r²SCAN run on α-KHF2 in I4/mcm finished: vibrational frequency with the highest IR intensity = 1368 cm-1, intensity of the strongest IR band = 2969 km/mol, IR intensity summed over all modes = 4782 km/mol, highest polar LO phonon frequency = 1700 cm-1
r²SCAN run on BaSr3Ti4O12 in I4mm (remark: has imaginary modes) finished: ion-clamped dielectric constant = 5.52, refr. index = 2.35, linear birefringence = 0.072, reflectivity below the band gap = 0.162, electronic polarizability = 35.0 Å³ per formula unit, highest polar LO phonon frequency = 792 cm-1
r²SCAN run on CaSmCuO3Cl in P4/nmm, 300 K finished: median group speed of heat-carrying modes in the direction of poorest heat conduction = 1.1 km/s, median relaxation time τ of the heat carriers in the most thermally resistive direction = 2.9 ps
r²SCAN+U run on Na4Mn2O5 in Fddd finished: Na a-axis RMS displacement at 298 K = 0.096 angstrom, b-axis RMS displacement of Na at 298 K = 0.098 angstrom, rms displacement of Na along c at 298 K = 0.091 angstrom, Mn a-axis RMS displacement at 298 K = 0.062 angstrom, b-axis RMS displacement of Mn at 298 K = 0.069 angstrom, rms displacement of Mn along c at 298 K = 0.063 angstrom
r²SCAN run on Sc2Ti2O7 in C2/m, 300 K finished: cubic-to-harmonic force ratio in percent at classical thermal displacements = 15, four-phonon scattering as a percentage of all scattering of heat-carrying phonons = 13, tunnelling contribution as a percentage of thermal conductivity = 8
r²SCAN run on D022 TiAl3 finished: average linear thermal expansion coefficient at 300 K = 10.3 10⁻⁶/K, mean αL (300–1000 K) = 11.4 10⁻⁶/K, αL (full QHA, 300 K) = 10.7 10⁻⁶/K, electronic thermal expansion coefficient αel = 0.1 10⁻⁶/K, Grüneisen parameter γ at 300 K = 1.50, (∂P/∂T)_V at 300 K = 3.5 MPa/K [experiment: linear thermal expansion coefficient = 10.65 10⁻⁶/K (293 to 1143 K)]
r²SCAN and r²SCAN+rVV10 run on Hg3H2As2O8 in C2/c finished: ion-clamped dielectric constant = 4.25, ionic permittivity = 6.06, refr. index = 2.06, linear birefringence = 0.373, reflectivity below the band gap = 0.120, electronic polarizability = 24.7 Å³ per formula unit
r²SCAN run on Ca2ZnMoN4 in Pmn21 finished: Raman shift Δν̃ of the most intense peak = 874 cm-1, Raman peak area percent (strongest line) = 29, scattering efficiency of the strongest Raman-active phonon = 480 ×10⁻⁹ per cm per sr, total Raman scattering efficiency = 1600 ×10⁻⁹ per cm per sr, average electronic permittivity εel = 5.62
r²SCAN run on Y3Bi5O12 in I-43m finished: k²_max (thickness-shear mode) = 0.9 %, largest effective transverse piezoelectric coefficient of a clamped film = 0.28 C m⁻², maximum thin-film energy harvesting figure of merit = 0.49 GPa
HSE06 run on Rb2Pt3S4 in Fmmm finished: ion-clamped dielectric constant = 5.54, refr. index = 2.35, linear birefringence = 0.495, reflectivity below the band gap = 0.163, electronic polarizability = 31.6 Å³ per formula unit
r²SCAN run on NiIr2 in Immm finished: superconducting energy gap = 0.026 meV, London penetration depth λL = 36 nm, SC coherence length (ξ) = 2600 nm, γ (with electron-phonon mass enhancement) = 9.6 mJ/(K² mol of formula units), Fermi-level density of states g(EF) summed over spin = 0.99 per eV per atom, ωp = 6.3 eV
r²SCAN+SOC run on CuSn2As3 in Cc (remark: The undoped crystal's own electrons and holes change the coefficient by 10 μV/K or more up to 10¹⁹ per cm³ at 300 K, up to 10²⁰ at 600 K and up to 10²⁰ at 900 K, and the second set's often at heavier doping and lower temperature too. Those values, of which some even have their sign reversed, hang on the overlap, and on giving electrons and holes the same relaxation time. r2SCAN can close a real gap) finished: undoped Seebeck coefficient α at 300 K (scattering rate ∝ DOS) = -7 μV/K, undoped Seebeck coefficient α at 600 K (scattering rate ∝ DOS) = -40 μV/K, undoped Seebeck coefficient α at 900 K (scattering rate ∝ DOS) = -53 μV/K